{"compound": "densified amorphous SiO2", "system": "one NH3 molecule", "method": "transition-state theory on r2SCAN on r2SCAN+rVV10 geometries", "remark": "not checked against measurements; the glass is a bond-switching model; uncertain by an order of magnitude or more; a real film may be far more permeable; in some cells a lower path may be missing, or one of the path's saddles is unconfirmed, so the barrier may be too low", "log10 permeability in mol/(m s Pa) at 200 °C (dilute-gas limit, median of 5 cells)": -30.8, "log10 permeability in mol/(m s Pa) at 400 °C (dilute-gas limit, median of 5 cells)": -26.5, "log10 permeability in mol/(m s Pa) at 900 °C (dilute-gas limit, median of 5 cells)": -22.0}